Computed values

double perovskite ScBa2SbO6 by r²SCAN => density ρ 6.42 g/cm^3, formation energy with respect to competing phases -126 meV per atom, cohesion energy 5.72 eV per atom [measured: ScBa2SbO6 (tetragonal): density 6.54 g/cm³]
Heusler SnCuRh2 by PBE => density ρ 10.74 g/cm^3, formation energy with respect to competing phases -74 meV per atom, cohesion energy 4.87 eV per atom, DOS(EF) 0.43 per eV per atom
hexagonal Mg2NiSi (magnesium nickel silicide) (space group P6_3/mmc) by r²SCAN => density ρ 3.60 g/cm^3, cohesion energy 3.46 eV per atom, DOS(EF) 0.356 per eV per atom
Al2ZnO4 spinel (space group Fd-3m) by PBEsol => density ρ 4.60 g/cm^3 [measured: density 4.6 g/cm³ (gahnite, cubic spinel, mineral, specific gravity)]